{"compound": "cubic Al3Sc", "space_group": "Pm-3m", "system": "diffusion of interstitial fluorine, exposed to HF and H2 at 1 bar each, extrapolated from infinite dilution, ignoring compound formation", "method": "r²SCAN + harmonic transition-state theory", "remark": "not checked against measurements", "base-10 logarithm of the permeability in atoms per meter per second at 100 °C": 1.1, "base-10 logarithm of the permeability in atoms per meter per second at 400 °C": 8.8, "base-10 logarithm of the permeability in atoms per meter per second at 800 °C": 12.4}
{"compound": "cubic Rh", "space_group": "Fm-3m", "system": "diffusion of interstitial sulfur, exposed to H2S and H2 at 1 bar each, extrapolated from infinite dilution, ignoring compound formation", "method": "PBEsol + harmonic transition-state theory on rescaled r²SCAN geometries and vibrations", "remark": "not checked against measurements; the small cell strains the saddle, raising its energy", "base-10 logarithm of the permeability in atoms per meter per second at 100 °C": -36.2, "base-10 logarithm of the permeability in atoms per meter per second at 400 °C": -11.3, "base-10 logarithm of the permeability in atoms per meter per second at 800 °C": 0.4}
{"compound": "hexagonal Ru", "space_group": "P63/mmc", "system": "diffusion of interstitial nitrogen, along [001], the fastest diffusion direction, p(NH3) = p(H2) = 1 bar, assuming a dilute solution and no compound formation", "method": "r²SCAN+rVV10 + harmonic transition-state theory on rescaled r²SCAN geometries and vibrations", "remark": "the same calculation in r2SCAN missed its lab check on diffusivities", "base-10 logarithm of the permeability in atoms per meter per second at 100 °C": -23.0, "base-10 logarithm of the permeability in atoms per meter per second at 400 °C": -2.2, "base-10 logarithm of the permeability in atoms per meter per second at 800 °C": 7.6}
{"compound": "V", "space_group": "Im-3m", "system": "C migration by the interstitial mechanism, under 1 bar each of CH4 and H2, as if the solution stayed dilute and no compound formed", "method": "r²SCAN+rVV10 + harmonic transition-state theory on rescaled r²SCAN geometries and vibrations", "remark": "the same calculation in r2SCAN missed its lab check on diffusivities; run without spin, though r2SCAN would give the crystal moments; beyond the dilute limit, so only a formal value", "base-10 logarithm of the permeability in atoms per meter per second at 100 °C": 18.2, "base-10 logarithm of the permeability in atoms per meter per second at 400 °C": 22.5, "base-10 logarithm of the permeability in atoms per meter per second at 800 °C": 24.8}
{"compound": "trigonal Ta2N", "space_group": "P-31m", "system": "diffusion of interstitial oxygen, 1 bar O2 atmosphere, fastest transport direction, lying in the (001) plane, ideal dilute solution assumed, compound formation excluded", "method": "RPBE + harmonic transition-state theory on rescaled r²SCAN geometries and vibrations", "remark": "not checked against measurements; beyond the dilute limit, so only a formal value", "base-10 logarithm of the permeability in atoms per meter per second at 100 °C": 15.9, "base-10 logarithm of the permeability in atoms per meter per second at 400 °C": 16.5, "base-10 logarithm of the permeability in atoms per meter per second at 800 °C": 16.8}
{"compound": "hexagonal TaN", "space_group": "P-6m2", "system": "diffusion of interstitial carbon, at rest C takes a site of N and pushes that atom out, in the fastest direction, within the (001) plane, under 1 bar each of CH4 and H2, as if the solution stayed dilute and no compound formed", "method": "r²SCAN + harmonic transition-state theory", "remark": "not checked against measurements; a lower path may have been missed", "base-10 logarithm of the permeability in atoms per meter per second at 100 °C": -102.0, "base-10 logarithm of the permeability in atoms per meter per second at 400 °C": -44.0, "base-10 logarithm of the permeability in atoms per meter per second at 800 °C": -16.8}
{"compound": "orthorhombic TiSi2", "space_group": "Fddd", "system": "diffusion of interstitial carbon, along the fastest axis [100], indexed with a shortest and c longest, CH4 and H2 each at 1 bar, dilute limit assumed, formation of compound phases excluded", "method": "PBEsol + harmonic transition-state theory on rescaled r²SCAN geometries and vibrations", "remark": "not checked against measurements", "base-10 logarithm of the permeability in atoms per meter per second at 100 °C": -24.5, "base-10 logarithm of the permeability in atoms per meter per second at 400 °C": -1.4, "base-10 logarithm of the permeability in atoms per meter per second at 800 °C": 9.7}